DFT results

1. isolated slab with 6 metal-atom layers built from bulk P42/nmc ZrO<sub>2</sub> in the (110) orientation, top and bottom surfaces each with 1 HF added per 26 Å², Miller indices of the 3.6 × 3.6 × 5.2 Å cell: r²SCAN+rVV10 (remark: not checked against measurements; it may have no barrier to the lower form; only metastable) mean bond length in cation layer 1 (counted from the surface, mean of both faces) 2.124 Å, mean bond length in cation layer 2 (counted from the surface, mean of both faces) 2.175 Å, mean bond length in cation layer 3 (counted from the surface, mean of both faces) 2.153 Å
2. isolated AlN(0001) slab of 6 cation planes built from the P6_3mc wurtzite phase, (2×2) surface cell of 33 Å², Cl⁻ added to the positive face and H⁺ to the negative face, 3 of each: r²SCAN+rVV10 (remark: not checked against measurements) mean bond length in cation layer 1 (counted from the polarization's positive face) 1.991 Å, mean bond length in cation layer 2 (counted from the polarization's positive face) 1.891 Å, mean bond length in cation layer 3 (counted from the polarization's positive face) 1.890 Å, mean bond length in cation layer 4 (counted from the polarization's positive face) 1.890 Å, mean bond length in cation layer 5 (counted from the polarization's positive face) 1.891 Å, mean bond length in cation layer 6 (counted from the polarization's positive face) 1.876 Å
3. substrate-free Hf<sub>0.5</sub>Zr<sub>0.5</sub>O<sub>2</sub> film with a thickness of 2 cation layers, cut parallel to the (001) plane of the polar Pca21 crystal, adsorbed OH⁻/H⁺ pairs at 1 per 26 Å² (anion on the positive face, cation on the negative), alternately stacked Hf and Zr planes, polar direction parallel to c: r²SCAN+rVV10 (remark: not checked against measurements; it may have no barrier to the lower form; only metastable) mean bond length in cation layer 1 (counted from the polarization's positive face) 2.081 Å, mean bond length in cation layer 2 (counted from the polarization's positive face) 2.094 Å
4. isolated slab with 6 metal-atom layers built from bulk P42/nmc HfO<sub>2</sub> in the (110) orientation, each surface loses 1 O per 26 Å² cell and gains 2 Cl per O lost, hkl referred to a 3.6 × 3.6 × 5.2 Å cell: r²SCAN+rVV10 (remark: not checked against measurements; the film left that phase as it relaxed, and what it became depends on the search) mean bond length in cation layer 1 (counted from the surface, mean of both faces) 2.157 Å, mean bond length in cation layer 2 (counted from the surface, mean of both faces) 2.115 Å, mean bond length in cation layer 3 (counted from the surface, mean of both faces) 2.118 Å
5. 8-cation-layer unsupported (100) slab of anatase TiO<sub>2</sub> (space group I41/amd), (2×1) surface cell of 72 Å², 7 H<sub>2</sub>O adsorbed per side: r²SCAN+rVV10 (remark: not checked against measurements) mean bond length in cation layer 1 (counted from the surface, mean of both faces) 1.932 Å, mean bond length in cation layer 2 (counted from the surface, mean of both faces) 1.949 Å, mean bond length in cation layer 3 (counted from the surface, mean of both faces) 1.943 Å, mean bond length in cation layer 4 (counted from the surface, mean of both faces) 1.945 Å
6. (100)-cut slab of θ-Al<sub>2</sub>O<sub>3</sub> (C2/m) with 6 cationic layers and vacuum on both sides, indexed on a 11.8 × 2.9 × 5.6 Å cell, 2×1 cell, with 1 × (O replaced by 2 F) on each face per 33 Å² cell: r²SCAN+rVV10 (remark: not checked against measurements) mean bond length in cation layer 1 (counted from the surface, mean of both faces) 1.795 Å, mean bond length in cation layer 2 (counted from the surface, mean of both faces) 1.850 Å, mean bond length in cation layer 3 (counted from the surface, mean of both faces) 1.850 Å